Computed values

formula & system & functional & remark & infrared intensity (per cell, field normal to the surface) [km/mol] \\
\hline
H-capped (001) face of silicon with 2×1 periodicity & band of the scissor of SiH2 bonded to two Si (2 modes per cell) at the reacting site before the step H* + H* → H2(g) (with one atom from each of two neighbouring top atoms that aren't dimerised (SiH-H and SiH-H); each site atom also has an outer H), simulation cell of 2.4 nm² & rev-vdW-DF2 & not checked against measurements & 24 \\